Computed values

A substitutional selenium impurity at the oxygen site in sapphire (aluminum(III) oxide) (net spin 1 μB at charge +1 and 0 μB at charge 0) was studied in HSE06 (remark: one charge is never the lowest (negative U); such barriers missed their lab check, and real ones can be far lower), where its classical capture barrier from the configuration-coordinate curves (hole capture at charge 0) equals 0.38 eV and its Marcus capture barrier (hole capture at charge 0) equals 0.29 eV.
A substitutional hafnium impurity at the silicon site in β-trisilicon tetranitride (P6_3/m) (net spin 1 μB at charge -1 and 0 μB at charge -2) was studied in r²SCAN (remark: from an extrapolated curve; such barriers missed their lab check, and real ones can be far lower), where its classical capture barrier from the configuration-coordinate curves (hole capture at charge -2) equals 1.69 eV.
The gallium–vacancy pair in diamond cubic elemental silicon (net spin 1 μB at charge 0 and 2 μB at charge -1) was studied in HSE06 (remark: the spin is unsure; such barriers missed their lab check, and real ones can be far lower), where its classical capture barrier from the configuration-coordinate curves (electron capture at charge 0) equals 0.07 eV, its Marcus capture barrier (electron capture at charge 0) equals 0.12 eV and its Marcus capture barrier (hole capture at charge -1) equals 0.28 eV.
Within HSE06, a gallium vacancy in indium gallium zinc oxide (InGaZnO4) (P2/m) (with its cations ordered, net spin 0 μB at charge -1 and 1 μB at charge -2, in a metastable form at charge -1) (remark: one charge is never the lowest (negative U); the same atoms are lower as another defect; a lower electronic state was found; the carrier changes its orbital on the way; such barriers missed their lab check, and real ones can be far lower) is found to have a classical capture barrier from the configuration-coordinate curves (hole capture at charge -2) of 0.16 eV and a Marcus capture barrier (hole capture at charge -2) of 0.11 eV.
Within HSE06, an oxygen vacancy neighboring a substitutional fluorine impurity at the oxygen site in monoclinic hafnium(IV) oxide (P2_1/c) (on the O site with 3 Hf neighbours at a mean 2.08 Å and the O site with 3 Hf neighbours at a mean 2.08 Å, net spin 0 μB at charge +3 and 1 μB at charge +2) (remark: the pair isn't bound at some charges; the host also self-traps holes; such barriers missed their lab check, and real ones can be far lower) is found to have a classical capture barrier from the configuration-coordinate curves (hole capture at charge +2) of 1.09 eV and a Marcus capture barrier (hole capture at charge +2) of 0.92 eV.
Within DD-r2SCAN, Cd on Si's site in alpha-quartz SiO2 (P3221) (net spin 0 μB at charge 0 and 1 μB at charge -1) (remark: it has rearranged away from the named sites; a lower electronic state was found; the carrier changes its orbital on the way; one vibration describes it poorly; from an extrapolated curve; such barriers missed their lab check, and real ones can be far lower) is found to have a classical capture barrier from the configuration-coordinate curves (hole capture at charge -1) of 1.46 eV.
Interstitial rhodium in wurtzite gallium mononitride (net spin 1 μB at charge 0 and 0 μB at charge -1, in a metastable form at charge 0) was studied in HSE06 (remark: such barriers missed their lab check, and real ones can be far lower), where its classical capture barrier from the configuration-coordinate curves (electron capture at charge 0) equals 0.01 eV, its Marcus capture barrier (electron capture at charge 0) equals 0.01 eV and its Marcus capture barrier (hole capture at charge -1) equals 1.73 eV.
Within HSE06, Cu on Ge's site in diamond-cubic Ge (Fd-3m) (net spin 1 μB at charge 0 and 2 μB at charge -1) (remark: the spin is unsure; from an extrapolated curve; such barriers missed their lab check, and real ones can be far lower) is found to have a classical capture barrier from the configuration-coordinate curves (electron capture at charge 0) of 2.39 eV and a classical capture barrier from the configuration-coordinate curves (hole capture at charge -1) of 0.12 eV.
Within HISS, a substitutional mercury impurity at the zirconium site in monoclinic zirconium(IV) oxide (net spin 0 μB at charge 0 and 1 μB at charge -1, in a metastable form at charge 0) (remark: a lower electronic state was found; one charge is never the lowest (negative U); the carrier changes its orbital on the way; the host also self-traps holes; from an extrapolated curve; such barriers missed their lab check, and real ones can be far lower) is found to have a classical capture barrier from the configuration-coordinate curves (hole capture at charge -1) of 0.06 eV.
Interstitial carbon in β-gallium sesquioxide (net spin 1 μB at charge -1 and 0 μB at charge -2) was studied in r²SCAN (remark: such barriers missed their lab check, and real ones can be far lower), where its classical capture barrier from the configuration-coordinate curves (electron capture at charge -1) equals 0.25 eV and its Marcus capture barrier (electron capture at charge -1) equals 0.24 eV.
Within HISS, a carbon vacancy neighboring a substitutional gallium impurity at the silicon site in 4H-carborundum (on the hexagonal site of Si and the quasi-cubic site of C, net spin 1 μB at charge 0 and 0 μB at charge -1, in a metastable form at charge 0) (remark: a lower electronic state was found; such barriers missed their lab check, and real ones can be far lower) is found to have a classical capture barrier from the configuration-coordinate curves (electron capture at charge 0) of 0.02 eV, a Marcus capture barrier (electron capture at charge 0) of 0.01 eV and a Marcus capture barrier (hole capture at charge -1) of 1.69 eV.
A zirconium vacancy in hafnium zirconate (HfZrO4) (Pc) (net spin 0 μB at charge -2 and 1 μB at charge -3, in a metastable form at charge -3) was studied in DD-r2SCAN (remark: a lower electronic state was found; one charge is never the lowest (negative U); one vibration describes it poorly; from an extrapolated curve; such barriers missed their lab check, and real ones can be far lower), where its classical capture barrier from the configuration-coordinate curves (electron capture at charge -2) equals 0.04 eV and its Marcus capture barrier (electron capture at charge -2) equals 0.01 eV.
Within DD-r2SCAN, a vacancy of P in zinc-blende InP (F-43m) (net spin 1 μB at charge 0 and 0 μB at charge -1) (remark: one charge is never the lowest (negative U); such barriers missed their lab check, and real ones can be far lower) is found to have a classical capture barrier from the configuration-coordinate curves (electron capture at charge 0) of 0.00 eV, a Marcus capture barrier (electron capture at charge 0) of 0.01 eV and a Marcus capture barrier (hole capture at charge -1) of 0.19 eV.
Within HSE06, a substitutional aluminum impurity at the silicon site in sinoite (disilicon dinitride oxide) (net spin 1 μB at charge 0 and 0 μB at charge -1) (remark: from an extrapolated curve; such barriers missed their lab check, and real ones can be far lower) is found to have a classical capture barrier from the configuration-coordinate curves (hole capture at charge -1) of 0.00 eV and a Marcus capture barrier (hole capture at charge -1) of 0.00 eV.